First-principles data

With r2SCAN+rVV10 shifted to the HSE06 gap, we obtain for C3HO6Tb (Pnma) a long-wavelength refractive index of 1.71, an optical permittivity ε_opt of 2.91, a refractive index at 589 nm of 1.73, a long-wavelength birefringence of 0.020, a birefringence Δn at 589 nm of 0.025 and an Abbe no. of 49.